crystal  space group  case  functional  remark  isotropic hyperfine constant a(²⁹Si) [MHz]  anisotropic ²⁹Si hyperfine constant b (A∥ = a + 2b) [MHz]
Si  -  pair made of a substitutional S impurity and a substitutional Se impurity, charge +1, spin 1/2, about C3v symmetry, nucleus: Si with 4 Si at 2.35 to 2.37 Å, 3.79 Å from the atom with the most spin, mean of 6 alike  HSE06  probably depends on the cell's size; sensitive to the k-mesh; the isotropic part lacks core polarization  -13.4  -0.56
alpha-quartz SiO2  P3221  S on O's site next to interstitial O, charge -1, spin 1/2, about C1 symmetry, nucleus: Si with 4 O at 1.59 to 1.64 Å, 2.89 Å from the atom with the most spin  HSE06  this charge is never the stable one; the isotropic part lacks core polarization  12.7  -0.35
4H-SiC  P63mc  pair made of P incorporated on the C sublattice and vanadium incorporated on the Si sublattice, 4H polytype, charge +1, spin 1/2, on the quasi-cubic site of C and the quasi-cubic site of Si, about Cs symmetry, nucleus: Si with 4 C at 1.86 to 1.93 Å, 2.69 Å from the atom with the most spin, mean of 2 alike  HSE06  the isotropic part lacks core polarization  -28.0  -1.21
BN  F-43m  Si on B's site next to a vacancy of B, charge +1, spin 3/2, about Cs symmetry, nucleus: Si with 4 N at 1.65 to 1.71 Å, part of the defect, 4.03 Å from the atom with the most spin  PBEsol on HSE06 geometries  the isotropic part lacks core polarization  2.88  -0.41
beta-Si3N4  P63/m  pair made of Al incorporated on the Si sublattice and Al incorporated on the Si sublattice, charge -1, spin 1/2, about Cs symmetry, nucleus: Si with 4 N at 1.72 to 1.73 Å, 1.73 Å from the atom with the most spin  HSE06  the isotropic part lacks core polarization  30.1  0.38
HfSiO4  I41/amd  Ge incorporated on the Hf sublattice, charge +1, spin 1/2, about C1 symmetry, nucleus: Si with 4 O at 1.57 to 1.67 Å, 1.67 Å from the atom with the most spin  HSE06  the isotropic part lacks core polarization  27.1  -0.70
zircon (ZrSiO4)  -  pair made of Al incorporated on the Si sublattice and an O vacancy defect, charge 0, spin 1/2, about Cs symmetry, nucleus: Si with 4 O at 1.63 to 1.65 Å, 5.51 Å from the atom with the most spin  HSE06  the isotropic part lacks core polarization  -16.1  -0.61
sinoite (Si2N2O)  -  pair made of B incorporated on the Si sublattice and C incorporated on the N sublattice, charge -1, spin 1/2, about C1 symmetry, nucleus: Si with 1 O at 1.63 Å and 3 N at 1.70 to 1.74 Å, 4.2 Å from the atom with the most spin  PBEsol on HSE06 geometries  the isotropic part lacks core polarization  -9.00  -0.74
zinc-blende SiGe  -  pair made of Ga incorporated on the Si sublattice and a Si vacancy defect, an ordered alloy, charge 0, spin 1/2, about C1 symmetry, nucleus: Si with 4 Ge at 2.39 to 2.41 Å, 2.4 Å from the atom with the most spin  HSE06  the isotropic part lacks core polarization  -8.61  -4.57
polar orthorhombic HfO2  Pca21  pair made of N incorporated on the O sublattice and Si incorporated on the Hf sublattice, charge 0, spin 1/2, on the O site with 3 Hf at a mean 2.10 Å, about C1 symmetry, nucleus: Si with 4 O at 1.69 to 1.97 Å and 1 N at 1.83 Å, part of the defect, 1.83 Å from the atom with the most spin  PBEsol on HSE06 geometries  this charge is never the stable one; the electron may be partly the host's own; the isotropic part lacks core polarization  38.9  0.83